Computed values

Q: What does r²SCAN give for BaCdS2 (space group Pnma)?
A: The ground-state exciton binding energy including lattice screening is 0.0351 eV, the lowest-exciton radius r_exc including lattice polarization is 14.9 angstrom, the 90th-percentile phonon energy weighted by contribution to ionic screening is 38 meV, the phonon-screening-induced relative reduction in Eb of the lowest exciton is 70 % and the direct exciton binding energy relative to the highest polar optical phonon energy is 0.92.